Calculated properties

CdSrBaSbP (space group No. 36) by r²SCAN+rVV10 → minimum cadmium–phosphorus bond distance d$_{min}$ 2.68 angstrom, minimum strontium–phosphorus bond distance d$_{min}$ 2.97 angstrom, minimum cadmium–antimony bond distance d$_{min}$ 3.00 angstrom, minimum barium–phosphorus bond distance d$_{min}$ 3.16 angstrom
MoAs$_2$S (space group No. 12) by r²SCAN → minimum molybdenum–sulfur bond distance d$_{min}$ 2.35 angstrom, nearest-neighbour spacing d(As–As) 2.44 angstrom
Ga$_2$MgS$_4$ (space group No. 111) by r²SCAN → minimum gallium–sulfur bond distance d$_{min}$ 2.29 angstrom, minimum magnesium–sulfur bond distance d$_{min}$ 2.44 angstrom
ZnPt$_3$Ti$_2$ (space group No. 12) by r²SCAN → minimum platinum–zinc bond distance d$_{min}$ 2.71 angstrom, minimum titanium–platinum bond distance d$_{min}$ 2.72 angstrom